Compound  Space group  System  Theory  Remark  Result
SrAl2HfO6  No. 155  -  GGA-PBEsol  doubtful  hole mass (harmonic mean over directions) 1.926 m_e
TaW2SnSe8  No. 25  -  optB88-vdW  doubtful: it includes the strain energy of another functional's geometry  energy of formation -0.36 eV/atom
NiAs2O6  No. 162  +2% equibiaxial strain in (0001), other strain components zero  LDA+U  -  net moment 0.22 μB/atom
Pd2Au  No. 194  P = 6 GPa  GGA-PBEsol  -  density of states within about 0.2 eV of the Fermi level 1.327 states/eV per atom
BiAsSe2Te  -  nanosheet  GGA-PBE  -  electron affinity 4.95 eV
Mn2PI  Cm  -3% uniaxial strain along [100]  GGA-PBE  doubtful  mean electron mass 0.58 m_e
Nd2FeO4  I4/mmm  -  PBEsol+U  -  net moment 1.29 μB/atom
ThCo2H2  No. 191  -  r²SCAN  without LO-TO splitting  top optical phonon 1208 cm-1